Simulation summary

Q: What does r²SCAN give for rhombohedral YAu4GaAl2 (R-3m, rhombohedral)?
A: The field gradient Vzz (Al) is 3.30 ×10²¹ V/m², the field gradient's asymmetry (Al) is 0.00, the quadrupole coupling size (Al) is 11.7 MHz and the highest NQR line (Al) is 3.51 MHz.

Q: What does r2SCAN+U give for LiFe(SeO4)Cl (P21/m)?
A: The mean electron mass is 0.71 electron masses.

Q: What does r²SCAN give for LiEu2Al(CN2)4 (C2/c)?
A: The mean Bader basin volume (Li) is 3.5 Å³, the mean Bader basin volume (Eu) is 18.9 Å³, the mean Bader basin volume (Al) is 3.9 Å³, the mean Bader basin volume (C) is 7.0 Å³ and the mean Bader basin volume (N) is 18.5 Å³.

Q: What does r²SCAN give for orthorhombic DyNiGa4 (Cmcm, orthorhombic)?
A: The plasma frequency is 4.80 eV, the rms Fermi velocity is 7.05 ×10⁵ m/s, the resistivity times mean free path is 16.2 ×10⁻¹⁶ Ω m², the lowest plasma frequency is 3.61 eV, the highest plasma frequency is 5.51 eV and the resistivity times mean free path along best axis is 13.0 ×10⁻¹⁶ Ω m².

Q: What does r²SCAN give for monoclinic CuAlTeSe (Cc, monoclinic)?
A: The mean electron mass is 0.15 electron masses.

Task: estimate the r²SCAN result for Gd2S3-type scandium(III) oxide (Pnma, orthorhombic).
Answer: electron density of states mass 0.86 m_e, effective density of conduction states at 300 K 2e+19 per cm³, distance to the next conduction band 0.46 eV, hole mass 1.6 m_e, hole density of states mass 3.4 m_e and effective density of valence states at 300 K 1.6e+20 per cm³

Q: What does r2SCAN+rVV10 give for orthorhombic RbCuPu2Se4 (Cmcm, orthorhombic)?
A: The distance to the next valence band of its spin is 0.03 eV.

Q: What does r²SCAN give for tetragonal LaYSi (I4/mmm, tetragonal)?
A: The nearest neighbours (Y–Si) is 3.07 Å and the nearest neighbours (La–Si) is 3.23 Å.

Q: What does HSE give for rhombohedral NiSb3(PO4)6 (R3, rhombohedral)?
A: The calculated band gap is 2.5 eV.

Q: What does r²SCAN give for monoclinic Ba2Ta6O15(TeO3)2 (C2/m, monoclinic)?
A: The r2SCAN gap without the coupling is 3.41 eV.

Q: What does r²SCAN give for monoclinic Ca2LaNi4In2 (C2/m, monoclinic)?
A: The energy of formation is -0.3 eV per atom.

Q: What does r2SCAN+U give for triclinic Na3Li3Mn2(CO3)2(PO4)2 (P1, triclinic)?
A: The net moment is 0.0 μB per atom.

Task: estimate the r²SCAN result for Sc2MgInC (P4/mmm).
Answer: nearest neighbours (Mg–C) 2.23 Å, nearest neighbours (Sc–C) 2.27 Å and nearest neighbours (Sc–In) 3.18 Å

Task: estimate the r²SCAN result for monoclinic SrMg3Al2 (C2/m, monoclinic).
Answer: nearest neighbours (Al–Al) 2.53 Å, nearest neighbours (Mg–Al) 2.79 Å and nearest neighbours (Sr–Al) 3.48 Å

Q: What does HSE give for orthorhombic CoRh3Pt (Cmcm, orthorhombic)?
A: The calculated band gap is 0.0 eV.

Q: What does r2SCAN+rVV10 give for triclinic C13H13ClN2OS (P-1, triclinic)?
A: The quadrupole coupling size (S) is 34.9 MHz, the highest NQR line (S) is 18.4 MHz, the field gradient Vzz (Cl) is 35.0 ×10²¹ V/m², the field gradient's asymmetry (Cl) is 0.09, the quadrupole coupling size (Cl) is 69.0 MHz and the highest NQR line (Cl) is 34.6 MHz.

Task: estimate the r2SCAN+SOC result for trigonal EuAl2Si2O8 (P-3, trigonal).
Answer: spin magnetisation 0.46 T

Task: estimate the r2SCAN+rVV10 result for orthorhombic Tl2AgBrCl2 (Cmcm, orthorhombic).
Answer: energy above hull 98 meV/atom, cohesive energy 2.86 eV/atom, density 5.88 g/cm³ and formation energy with spin-orbit coupling -0.806 eV/atom

Q: What does r²SCAN give for orthorhombic Bi2CuScS5 (Cmc2_1, orthorhombic)?
A: The mean Bader charge (Bi) is 1.33 e, the mean Bader charge (Cu) is 0.51 e, the mean Bader charge (Sc) is 1.85 e and the mean Bader charge (S) is -1.00 e.

Q: What does r2SCAN+rVV10 give for monoclinic Ba2PtBi2 (C2/m, monoclinic)?
A: The interband ε2 (0.5 eV) is 34, the interband ε2 (0.75 eV) is 25, the interband ε2 (1 eV) is 14, the interband ε2 (1.25 eV) is 9.0, the interband ε2 (1.5 eV) is 8.0 and the interband ε2 (2 eV) is 9.8.

Q: What does r²SCAN give for hexagonal SrMn2Al9 (P6/mmm, hexagonal)?
A: The energy of formation is -0.2 eV per atom.

Task: estimate the r²SCAN result for NiRh2Se2 (Ibam).
Answer: mean Bader basin volume (Ni) 10.6 Å³, mean Bader basin volume (Rh) 15.4 Å³ and mean Bader basin volume (Se) 17.0 Å³

Task: estimate the r²SCAN result for tetragonal Rb2SrRu2O7 (I4/mmm, tetragonal).
Answer: net moment 0.0 μB per atom

Q: What does r²SCAN give for La2RuRhP2O2 (P-4m2)?
A: The elastic constant (C11) is 246 GPa, the elastic constant (C12) is 94.4 GPa, the elastic constant (C13) is 69.2 GPa, the elastic constant (C33) is 140 GPa, the elastic constant (C44) is 43.0 GPa and the elastic constant (C66) is 112 GPa.

Task: estimate the r²SCAN result for monoclinic Ti3NbPd (C2/m, monoclinic).
Answer: volume 17 Å³ per atom

Q: What does r²SCAN give for IrO3 (P6322)?
A: The plasma frequency is 3.71 eV, the rms Fermi velocity is 2.95 ×10⁵ m/s, the resistivity times mean free path is 11.0 ×10⁻¹⁶ Ω m², the lowest plasma frequency is 3.16 eV, the highest plasma frequency is 4.62 eV and the resistivity times mean free path along best axis is 7.64 ×10⁻¹⁶ Ω m².

Task: estimate the r2SCAN+rVV10 result for Ra2US4 (Pbam).
Answer: mean Bader basin volume (Ra) 31.4 Å³, mean Bader basin volume (U) 20.6 Å³ and mean Bader basin volume (S) 33.1 Å³

Q: What does r²SCAN give for tetragonal PdGa4 (P-42_1c, tetragonal)?
A: The interband ε2 (3 eV) is 16 and the interband ε2 (5 eV) is 6.0.

Q: What does r²SCAN give for SrY2RhO6 (P21/c)?
A: The Neel temperature is 9.8 K, the mean field temperature is 16 K, the Curie Weiss temperature is -5.0 K, the magnon bandwidth is 11 meV, the fastest magnon speed is 5.4 km/s and the slowest magnon speed is 0.92 km/s.

Task: estimate the r²SCAN result for monoclinic Hf4In5Ga2 (P2/m, monoclinic).
Answer: volume 21 Å³ per atom

Q: What does HSE give for CsPdI2Br6 (C2)?
A: The sizes of the largest moments within atomic spheres (Pd) is 0.51 μB and the sizes of the largest moments within atomic spheres (Br) is 0.13 μB.

Q: What does r²SCAN give for tetragonal Ba2Zn3InAl4 (P-4m2, tetragonal)?
A: The width of hyperbolic range is 0.00 eV and the mean interband ε2 from 800 to 2500 nm is 21.